First-principles data

Task: estimate the PBE result for GaIn₅Sb₆ (space group Cm, No. 8).
Answer: formation energy from the elements -0.12 eV/atom

Task: estimate the optB88-vdW result for HgI₂NP (space group Amm2, No. 38) (remark: doubtful).
Answer: hole conductivity effective mass (directional harmonic mean) 0.813 m0

Task: estimate the bond-order (force field) result for Cd2ZnTe3 (space group I-4m2) (-3% uniaxial strain along [001]).
Answer: mean atomic volume 31.5 Å3/atom

Task: estimate the SevenNet-l3i5 (machine-learned potential) result for BiHgO₂ (space group P6₃/mmc, No. 194).
Answer: bulk modulus B0 79 GPa

Task: estimate the LAK result for zincospiroffite (O₈Te₃Zn₂) (+3% biaxial strain parallel to (001)) (remark: doubtful).
Answer: hole conductivity effective mass (directional harmonic mean) 2.095 m0

Task: estimate the PET-MAD-S 1.6 (machine-learned potential) result for GeSi₄Sn₃ (space group R3m, No. 160) (-0.8% biaxial strain parallel to (0001)).
Answer: mean atomic volume 25.3 Å3/atom

Q: What does PBEsol give for CdMg4S5 (space group R3m)?
A: The calculated band gap is 2.26 eV.

Task: estimate the PBE result for MnO₄Ti (space group Pmn2₁, No. 31) (remark: not the ground state).
Answer: maximum local spin moment 2.928 μB